Simulation summary

HISS predicts that O interstitial near the amorphous Al2O3/amorphous InGa3Zn2O8 interface (layer: amorphous Al2O3, distance from interface 1: 5.4 Å, bonded atoms: 1 Al + 1 O (charge 0), 3 Al (charge -2)) (remark: one site in one model; the same calculation in HSE06 missed its lab check) has an ε(0/-2) − E_VBM, a-InGa3Zn2O8 of 2.49 eV.